formula	symmetry	case	theory	remark	result
In2GaAlO6	P-6m2	+1.6% uniaxial strain along [0001]	GW (G0W0 from PBE)	-	calculated smallest valence-to-conduction band gap at the same k-point 3.274 eV
VTiGe₂	#47	-	DFT (PBE)	-	electronic DOS in a window of about ±0.2 eV centered on the Fermi energy 0.745 states/eV per atom; Fermi-surface average of v_F 3.635 10⁵ m/s
Sn₅PbBa₄O₁₅	#123	[100], [001] shear strain component = +2.25%	DFT (r2SCAN)	-	electron effective mass m* 0.22 mₑ
MoW₂S₃Se₃	-	two-dimensional crystal, +3.6% in-plane uniaxial strain perpendicular to the shortest lattice vector, other dimensions fixed	BLYP	-	calculated band gap E_g 1.27 eV
Ni₃Fe₂Mn	#10	-	WC	-	electronic DOS in a window of about ±0.2 eV centered on the Fermi energy 1.011 states/eV per atom; degree of spin polarisation around E_F 24.85 %; maximum spin magnetic moment on a single atom 2.409 μB
thiospinel CuIr2S4	Fd-3m	-1.5% biaxial strain in the (001) plane	DFT (PBE)	-	E(ε) − E(0) 4.506 meV atom⁻¹; avg. in-plane stress (+ = tension) -2.712 GPa
ordered Ga₀.₅Al₀.₅N	#156	under biaxial strain of +2% in the (0001) plane	DFT (PBEsol)	-	length of lattice vector a 3.209 Å; cell length c 5.043 Å; D_calc 4.605 g/cm³; nearest-neighbor distance averaged over all atoms 1.924 Å; shortest Al nearest-neighbour distance 1.904 Å; d_max from Al to its first coordination shell 1.932 Å
Al₄P₂AsSb	#25	+1.5% uniaxial strain parallel to [100]	DFT (PBE)	-	E(ε) − E(0) 1.672 meV atom⁻¹; σ_uniaxial (tensile > 0) 1.530 GPa
TiZrSr₂O₆	#38	under 4 GPa	DFT (PBEsol)	-	average volume per atom 12.8 Å3/atom
Al₆Cu₂AgCo	#156	-0.8% uniaxial strain parallel to [0001]	DFT (PBEsol)	-	average volume per atom 14.8 Å3/atom
Ga₂AlIn₃Se₆	-	two-dimensional crystal	HSE06@PBE	-	calculated smallest valence-to-conduction band gap at the same k-point 2.575 eV
ScInO₃	#156	in the LuScO₃ lattice	DFT (PBEsol)	without LO-TO splitting	ω_max(Γ) 512 cm⁻¹